GGA-PBEsol gives Sc5Al3N8 (Pmmm) an incompressibility of 226 GPa. MACE-MPA-0 (machine-learned potential) predicts that La4Pd3PtP2As2O4 (Fmm2) has an incompressibility of 86 GPa. PET-OMAD-S (machine-learned potential) predicts that Al₄Ga₄SeSTe₁₀ (P1) has an incompressibility of 27 GPa. MACE-MPA-0 (machine-learned potential) gives ordered Ba$_{0.875}$Sr$_{0.125}$S (P$\bar{6}$m2) an incompressibility of 40 GPa. SevenNet-l3i5 (machine-learned potential) gives FeCo4Ge (C2/m) an incompressibility of 194 GPa. SevenNet-l3i5 (machine-learned potential) gives Hf$_{3}$Co$_{2}$NiSi$_{3}$ (P3m1) an incompressibility of 146 GPa. SevenNet-l3i5+D3(BJ) (machine-learned potential) predicts that AlMgZnSbO$_{6}$ (R3) has an incompressibility of 187 GPa. MACE-MPA-0 (machine-learned potential) predicts that ScZn$_{2}$Ga (P4/mmm) has an incompressibility of 88 GPa.